Simulation summary

Formula & Symmetry & Method & Result \\
\hline
Gd3BiO3 (100) on MgSe (100) & - & r2SCAN+rVV10 & work of separation 0.906 J/m²; shortest distance across 2.02 Å; interface dipole -0.119 eV \\
Ta1 W1 & Fd-3m, No. 227 & r2SCAN & shear modulus 75 GPa; Young's modulus 206 GPa \\
MgO (100)/AlGaAs2 (100) [zincblende (110)] stack & - & r2SCAN+rVV10 with HSE06 band edges & valence offset (film less substrate) -3.15 eV; conduction offset (film less substrate) 1.79 eV \\
SrP (10-10)/CuGaS2 (101) stack & - & r2SCAN+rVV10 with HSE06 band edges & valence offset (film less substrate) 0.783 eV; conduction offset (film less substrate) -0.264 eV \\